Compound, Symmetry, Functional, Longest W bond length in the first coordination shell [Å]
WSn3O8, "Pmmm, orthorhombic", PBEsol, 2.061